Ti at the Σ5 (210)[001] symmetric tilt grain boundary in fcc Al, one solute atom per 0.89 nm²
functional: r²SCAN
remark: only its sign was checked against measurements; may depend on the cell's size
Rice-Wang strengthening energy per solute atom (positive = strengthening, negative = embrittling), solute in its most stable site on either fracture surface: 0.25 eV
change in work of separation per area, solute in the most favourable surface site on either side of the fracture: 0.04 J/m2

Zn at the coincidence interface of Mo(110) with O-terminated α-quartz SiO2(0001), one solute atom per 1.19 nm², matched at 17:6 surface cells, rotated by 4.7°, SiO2 strained by -0.9% and -4.3%
functional: r²SCAN
remark: this method missed its lab check; an idealized interface, with no sites tried inside the SiO2; the partner has distorted; the conductor would break within itself first; the fracture surfaces are metastable; the bare oxygen-rich face may have a lower form
free-surface minus interface segregation energy per solute atom (Rice-Wang, negative = embrittling), with the solute on the Mo fracture surface: -1.57 eV
change in work of separation per unit area (solute on the Mo fracture surface): -0.21 J/m2